Computed values

Compound	Symmetry	Case	Method	Result
W$_{4}$B$_{3}$	C2/m	-	r2SCAN	volume 12 Å^3/atom
LiAl$_{7}$Ti$_{8}$N$_{16}$(301)	P$\bar{1}$	-	r2SCAN	electron work function 2.8 eV
Rb$_{2}$RuONBr$_{5}$	Pnma	neutral V$_{Ru}$ center, Ru-rich regime	r2SCAN+rVV10	E$_{f}$ 4.5 eV
MnIn$_{15}$Te$_{8}$S$_{16}$	Cm	-	HSEsol	calculated band gap 0.6 eV